First-principles data

* amorphous indium zinc oxide with an atomic In:Zn ratio of 1:5, O atom (bonded to 2 In and 2 Zn; 2.97 Å from the defect) at an O vacancy holding two H (charge +2; as one H on metal and a hydroxyl; the missing O was bonded to 4 Zn; nearest metals Zn at 1.7 Å, Zn at 2.0 Å, Zn at 2.2 Å, Zn at 2.6 Å and In at 3.1 Å): LAK on r2SCAN geometries (remark: such values missed their lab check; a learned potential made the glass; includes a lasting rearrangement of the glass) ¹⁷O NMR quadrupolar coupling parameter C_Q 2.25 MHz
* amorphous indium gallium oxide with an atomic In:Ga ratio of 1:5, O atom (bonded to 3 Ga; to 1 In and 3 Ga without the defect; 3.65 Å from the defect) at an O vacancy (charge +2; the missing O was bonded to 3 Ga; nearest metals Ga at 1.4 Å, Ga at 2.2 Å, Ga at 2.4 Å, Ga at 3.4 Å and Ga at 3.5 Å): HSE06 on r2SCAN geometries (remark: such values missed their lab check; a learned potential made the glass; the structure isn't a minimum in HSE06; includes a lasting rearrangement of the glass) ¹⁷O NMR quadrupolar coupling parameter C_Q 5.22 MHz
* amorphous In-Ga-Zn oxide (In:Ga:Zn = 1:4:1), O atom (bonded to 3 Ga at 1.83 to 2.02 Å), defect-free, quenched sample 8: LAK on r2SCAN geometries (remark: such values missed their lab check; a learned potential made the glass) ¹⁷O NMR quadrupolar coupling parameter C_Q 4.71 MHz
* amorphous indium gallium zinc oxide with an atomic ratio of In:Ga:Zn = 3:2:1, O atom (bonded to 3 In and 1 Zn; 3.01 Å from the defect) at interstitial H (charge +1; as a hydroxyl; nearest metals Ga at 2.4 Å, Zn at 2.4 Å, Zn at 2.6 Å, In at 2.6 Å and In at 2.7 Å): LAK on r2SCAN geometries (remark: such values missed their lab check; a learned potential made the glass) ¹⁷O NMR quadrupolar coupling parameter C_Q -1.83 MHz
* amorphous indium gallium zinc oxide with an atomic ratio of In:Ga:Zn = 5:1:6, O atom (bonded to 1 Ga and 2 Zn at 1.80 to 1.96 Å), defect-free, melt-quenched sample 7: r2SCAN with semicore states (remark: such values missed their lab check; a learned potential made the glass) ¹⁷O NMR quadrupolar coupling parameter C_Q 2.57 MHz
* amorphous indium gallium zinc oxide with an atomic ratio of In:Ga:Zn = 2:1:3, O atom (bonded to 3 In and 1 Zn at 1.98 to 2.36 Å), defect-free, melt-quenched sample 4: r2SCAN with semicore states (remark: such values missed their lab check; a learned potential made the glass) ¹⁷O NMR quadrupolar coupling parameter C_Q -1.84 MHz
* amorphous indium gallium zinc oxide with an atomic ratio of In:Ga:Zn = 4:1:1, O atom (bonded to 2 In and 1 Ga; 3.05 Å from the defect) at an O vacancy (charge 0; the missing O was bonded to 3 In; nearest metals In at 1.7 Å, In at 2.1 Å, In at 2.5 Å, In at 3.1 Å and In at 3.1 Å): LAK on r2SCAN geometries (remark: such values missed their lab check; a learned potential made the glass; it may ionize in a larger cell) ¹⁷O NMR quadrupolar coupling parameter C_Q 5.66 MHz
* amorphous indium gallium zinc oxide with an atomic ratio of In:Ga:Zn = 3:1:1, O atom (bonded to 4 In; 2.64 Å from the defect) at interstitial H (charge -1; as H on metal; nearest metals In at 1.7 Å, Ga at 2.4 Å, Ga at 2.9 Å, In at 2.9 Å and In at 3.2 Å): DFT (r2SCAN) (remark: such values missed their lab check; a learned potential made the glass; usually not the lowest form at this charge) ¹⁷O NMR quadrupolar coupling parameter C_Q -2.83 MHz, EFG asymmetry parameter η 0.70
* amorphous indium zinc oxide with an atomic In:Zn ratio of 5:1, O atom (bonded to 3 In and 1 Zn; 2.91 Å from the defect) at interstitial H (charge +1; as a hydroxyl; nearest metals Zn at 2.4 Å, In at 2.6 Å, Zn at 2.7 Å, In at 2.7 Å and In at 2.8 Å): DFT (r2SCAN) (remark: such values missed their lab check; a learned potential made the glass) ¹⁷O NMR quadrupolar coupling parameter C_Q 1.68 MHz, EFG asymmetry parameter η 0.72
* a-Ga2O3, O atom (bonded to 4 Ga at 1.88 to 2.25 Å), defect-free, melt-quenched sample 6: LAK on r2SCAN geometries (remark: such values missed their lab check; a learned potential made the glass) ¹⁷O NMR quadrupolar coupling parameter C_Q 3.29 MHz
* amorphous indium gallium oxide with an atomic In:Ga ratio of 1:2, O atom (bonded to 3 Ga at 1.87 to 2.09 Å), defect-free, melt-quenched sample 4: r2SCAN with semicore states (remark: such values missed their lab check; a learned potential made the glass) ¹⁷O NMR quadrupolar coupling parameter C_Q 3.66 MHz
* amorphous indium gallium oxide with an atomic In:Ga ratio of 1:1, O atom (bonded to 3 Ga; 2.34 Å from the defect) at an O vacancy with one H 3.2 Å away (charge -1; as H on metal; the missing O was bonded to 1 In and 2 Ga; the metals nearest to the vacant site are In at 1.7 Å, Ga at 1.7 Å, Ga at 2.2 Å, Ga at 2.6 Å and Ga at 3.5 Å): LAK on r2SCAN geometries (remark: such values missed their lab check; a learned potential made the glass; metals trap two of the electrons, and in HSE06 such forms are almost never as stable as charge +1; includes a lasting rearrangement of the glass) ¹⁷O NMR quadrupolar coupling parameter C_Q 5.56 MHz
* amorphous indium gallium zinc oxide with an atomic ratio of In:Ga:Zn = 2:3:1, O atom (bonded to 1 In, 1 Ga and 1 Zn; 3.74 Å from the defect) at interstitial H (charge +1; as a hydroxyl; nearest metals Zn at 2.3 Å, Zn at 2.4 Å, Ga at 2.4 Å, Ga at 2.5 Å and In at 3.0 Å): DFT (r2SCAN) (remark: such values missed their lab check; a learned potential made the glass) ¹⁷O NMR quadrupolar coupling parameter C_Q 5.34 MHz, EFG asymmetry parameter η 0.81
* amorphous indium zinc oxide with an atomic In:Zn ratio of 1:3, O atom (bonded to 4 Zn at 1.94 to 2.05 Å), defect-free, melt-quenched sample 7: r2SCAN with semicore states (remark: such values missed their lab check; a learned potential made the glass) ¹⁷O NMR quadrupolar coupling parameter C_Q 2.15 MHz
* amorphous Ga-Zn oxide (Ga:Zn = 1:1), O atom (bonded to 1 Ga and 2 Zn; to 2 Ga and 2 Zn without the defect; 1.96 Å from the defect) at an O vacancy (charge +2; the missing O was bonded to 4 Zn; nearest metals Zn at 1.8 Å, Zn at 2.1 Å, Zn at 2.4 Å, Zn at 2.5 Å and Ga at 3.0 Å): LAK on r2SCAN geometries (remark: such values missed their lab check; a learned potential made the glass) ¹⁷O NMR quadrupolar coupling parameter C_Q 4.26 MHz
* low-density a-InGaZnO4 model with ρ = 4.75 g·cm⁻³, O atom (bonded to 3 Ga; 2.52 Å from the defect) at an O vacancy holding one H (charge +1; as H on metal; the missing O was bonded to 2 In and 1 Ga; nearest metals Ga at 1.7 Å, In at 2.2 Å, In at 2.3 Å, Ga at 3.0 Å and Zn at 3.1 Å): HSE06 on r2SCAN geometries (remark: such values missed their lab check; a learned potential made the glass) ¹⁷O NMR quadrupolar coupling parameter C_Q 6.21 MHz
* amorphous Ga-Zn oxide (Ga:Zn = 1:2), O atom (bonded to 1 Ga and 3 Zn; 2.46 Å from the defect) at an O vacancy (charge 0; the missing O was bonded to 1 Ga and 2 Zn; nearest metals Ga at 1.5 Å, Zn at 1.5 Å, Zn at 1.9 Å, Ga at 3.0 Å and Zn at 3.3 Å): DFT (r2SCAN) (remark: such values missed their lab check; a learned potential made the glass) ¹⁷O NMR quadrupolar coupling parameter C_Q -2.98 MHz, EFG asymmetry parameter η 0.64
* amorphous Ga-Zn oxide (Ga:Zn = 5:1), O atom (bonded to 2 Ga; to 3 Ga without the defect; 2.43 Å from the defect) at an O vacancy (charge 0; the missing O was bonded to 3 Ga; nearest metals Ga at 1.5 Å, Ga at 1.5 Å, Ga at 2.4 Å, Ga at 2.9 Å and Ga at 3.3 Å): DFT (r2SCAN) (remark: such values missed their lab check; a learned potential made the glass; the sign means little, as η is near 1) ¹⁷O NMR quadrupolar coupling parameter C_Q -4.94 MHz, EFG asymmetry parameter η 1
* amorphous indium gallium zinc oxide with an atomic ratio of In:Ga:Zn = 2:1:2, O atom (bonded to 1 In and 2 Zn; to 2 In and 1 Zn without the defect; 3.25 Å from the defect) at an O vacancy with one H 3.2 Å away (charge -1; as H on metal; the missing O was bonded to 1 In, 1 Ga and 2 Zn; the metals nearest to the vacant site are Ga at 1.5 Å, In at 1.9 Å, Zn at 2.2 Å, In at 3.0 Å and In at 3.6 Å): DFT (r2SCAN) (remark: such values missed their lab check; a learned potential made the glass; metals trap two of the electrons, and in HSE06 such forms are almost never as stable as charge +1) ¹⁷O NMR quadrupolar coupling parameter C_Q -2.34 MHz, EFG asymmetry parameter η 0.72
* amorphous gallium zinc oxide with an atomic Ga:Zn ratio of 2:1, O atom (bonded to 3 Ga and 1 Zn; to 2 Ga and 1 Zn without the defect; 3.30 Å from the defect) at interstitial H (charge -1; as H on metal; nearest metals Zn at 1.6 Å, Ga at 1.9 Å, Ga at 2.9 Å, Ga at 2.9 Å and Ga at 3.0 Å): LAK on r2SCAN geometries (remark: such values missed their lab check; a learned potential made the glass; usually not the lowest form at this charge) ¹⁷O NMR quadrupolar coupling parameter C_Q -3.83 MHz
* amorphous In-Zn oxide (In:Zn = 1:1), O atom (bonded to 2 In and 2 Zn; 3.45 Å from the defect) at an O vacancy holding one H (charge +1; as H on metal; the missing O was bonded to 1 In and 3 Zn; nearest metals In at 1.8 Å, Zn at 2.1 Å, Zn at 2.3 Å, Zn at 3.1 Å and Zn at 3.3 Å): DFT (r2SCAN) (remark: such values missed their lab check; a learned potential made the glass; includes a lasting rearrangement of the glass) ¹⁷O NMR quadrupolar coupling parameter C_Q 2.68 MHz, EFG asymmetry parameter η 0.28
* amorphous indium gallium oxide with an atomic In:Ga ratio of 2:1, O atom (bonded to 3 In; 3.40 Å from the defect) at an O vacancy holding one H (charge +1; as H on metal; the missing O was bonded to 2 In and 1 Ga; nearest metals Ga at 2.0 Å, In at 2.1 Å, In at 2.2 Å, In at 3.4 Å and In at 3.6 Å): DFT (r2SCAN) (remark: such values missed their lab check; a learned potential made the glass; includes a lasting rearrangement of the glass) ¹⁷O NMR quadrupolar coupling parameter C_Q 5.88 MHz, EFG asymmetry parameter η 0.48
* amorphous gallium zinc oxide with an atomic Ga:Zn ratio of 1:5, O atom (bonded to 4 Zn; 3.23 Å from the defect) at an O vacancy with one H 2.3 Å away (charge -1; as H on metal; the missing O was bonded to 1 Ga and 3 Zn; the metals nearest to the vacant site are Zn at 1.3 Å, Ga at 1.5 Å, Zn at 2.0 Å, Zn at 2.4 Å and Zn at 3.5 Å): HSE06 on r2SCAN geometries (remark: such values missed their lab check; a learned potential made the glass; metals trap two of the electrons, and in HSE06 such forms are almost never as stable as charge +1; the sign means little, as η is near 1) ¹⁷O NMR quadrupolar coupling parameter C_Q -1.78 MHz
* amorphous In-Ga-Zn oxide (In:Ga:Zn = 1:1:4), O atom (bonded to 1 In, 1 Ga and 1 Zn; 3.84 Å from the defect) at interstitial H (charge -1; as H on metal; nearest metals Zn at 1.6 Å, Zn at 1.8 Å, Zn at 2.7 Å, Zn at 3.0 Å and Ga at 3.1 Å): HSE06 on r2SCAN geometries (remark: such values missed their lab check; a learned potential made the glass; usually not the lowest form at this charge) ¹⁷O NMR quadrupolar coupling parameter C_Q 4.22 MHz
* amorphous indium gallium zinc oxide with an atomic ratio of In:Ga:Zn = 1:3:6, O atom (bonded to 2 Ga and 1 Zn at 1.83 to 1.94 Å), defect-free, melt-quenched sample 7: LAK on r2SCAN geometries (remark: such values missed their lab check; a learned potential made the glass) ¹⁷O NMR quadrupolar coupling parameter C_Q 5.34 MHz
* amorphous indium zinc oxide with an atomic In:Zn ratio of 1:2, O atom (bonded to 1 In and 3 Zn at 1.94 to 2.10 Å) (the lower in coupling of 2 such), defect-free, melt-quenched sample 4: LAK on r2SCAN geometries (remark: such values missed their lab check; a learned potential made the glass) ¹⁷O NMR quadrupolar coupling parameter C_Q -3.12 MHz
* amorphous indium zinc oxide with an atomic In:Zn ratio of 2:1, O atom (neighbours Zn at 2.01 Å (which has 4 O), In at 2.03 Å (4 O), In at 2.17 Å (6 O), In at 2.23 Å (6 O); 3.92 Å from the defect) at an O vacancy (charge +2; the missing O was bonded to 3 In and 1 Zn; nearest metals In at 2.3 Å, Zn at 2.4 Å, In at 2.7 Å, In at 2.8 Å and In at 3.0 Å): DFT (r2SCAN) (remark: such values missed their lab check; a learned potential made the glass; includes a lasting rearrangement of the glass) ¹⁷O NMR quadrupolar coupling parameter C_Q -3.26 MHz, EFG asymmetry parameter η 0.19
* amorphous indium gallium zinc oxide with an atomic ratio of In:Ga:Zn = 1:3:2, O atom (bonded to 2 In and 2 Zn at 1.95 to 2.14 Å), defect-free, melt-quenched sample 6: r2SCAN with semicore states (remark: such values missed their lab check; a learned potential made the glass) ¹⁷O NMR quadrupolar coupling parameter C_Q 0.99 MHz
* amorphous indium gallium zinc oxide with an atomic ratio of In:Ga:Zn = 10:1:1, O atom (bonded to 1 In, 1 Ga and 1 Zn; 3.82 Å from the defect) at an O vacancy with one H 2.3 Å away (charge -1; as H on metal; the missing O was bonded to 3 In; the metals nearest to the vacant site are In at 1.5 Å, In at 1.9 Å, In at 2.3 Å, In at 3.1 Å and In at 3.5 Å): DFT (r2SCAN) (remark: such values missed their lab check; a learned potential made the glass; it may ionize in a larger cell; metals trap two of the electrons, and in HSE06 such forms are almost never as stable as charge +1) ¹⁷O NMR quadrupolar coupling parameter C_Q 5.06 MHz, EFG asymmetry parameter η 0.29
* amorphous indium gallium oxide with an atomic In:Ga ratio of 3:1, O atom (bonded to 1 In and 2 Ga; 2.93 Å from the defect) at interstitial H (charge +1; as a hydroxyl; nearest metals Ga at 2.5 Å, In at 2.5 Å, Ga at 2.7 Å, In at 2.7 Å and Ga at 3.0 Å): HSE06 on r2SCAN geometries (remark: such values missed their lab check; a learned potential made the glass; includes a lasting rearrangement of the glass) ¹⁷O NMR quadrupolar coupling parameter C_Q 4.34 MHz
* amorphous indium gallium zinc oxide with an atomic ratio of In:Ga:Zn = 1:1:2, O atom (bonded to 1 In, 1 Ga and 2 Zn; 2.63 Å from the defect) at an O vacancy holding one H (charge -1; as H on metal; the missing O was bonded to 1 Ga and 2 Zn; nearest metals Zn at 1.6 Å, Ga at 1.7 Å, Zn at 2.1 Å, Zn at 3.2 Å and Ga at 3.3 Å): DFT (r2SCAN) (remark: such values missed their lab check; a learned potential made the glass; it may ionize in a larger cell; metals trap two of the electrons, and in HSE06 such forms are almost never as stable as charge +1) ¹⁷O NMR quadrupolar coupling parameter C_Q -2.54 MHz, EFG asymmetry parameter η 0.53